a free-standing (110) film of 4 cation layers cut from anatase (I41/amd) TiO2, bare / one-shot HSE06 on r2SCAN+rVV10 orbitals and geometries (remark: not checked against measurements; these methods wrongly put other TiO2 phases below rutile) / energy relative to the bulk rutile (P42/mnm) phase 740.6 meV per cation / energy of the crystal that it was cut from relative to the bulk rutile (P42/mnm) phase -90.5 meV per cation